compound & space group & theory & remark & electron band mass [m_e] \\
\hline
monoclinic ordered Mg$_{0.25}$Cd$_{0.25}$Hg$_{0.25}$Zn$_{0.25}$Se & Pm, monoclinic & PBEsol & - & 0.07 \\
rhombohedral RbBaF$_{3}$ & R3c, rhombohedral & r2SCAN & - & 0.55 \\
rhombohedral Mg$_{2}$InNbO$_{6}$ & R3, rhombohedral & r2SCAN & - & 1.26 \\
tetragonal ordered Cs$_{0.25}$K$_{0.75}$H & I4/mmm, tetragonal & r²SCAN+D3(BJ) & - & 0.53 \\
tetragonal CsAuH$_{3}$ & I4/mmm, tetragonal & r²SCAN+D3(BJ) & doubtful & 0.39 \\
monoclinic Sr$_{6}$Bi$_{3}$IBr$_{2}$ & C2/m, monoclinic & r2SCAN & - & 0.21 \\
rhombohedral CdZn$_{6}$S$_{7}$ & R3m, rhombohedral & PBEsol & - & 0.16 \\
YIn2ScO6 & P1 & vdW-DF3-opt1 & - & 0.35 \\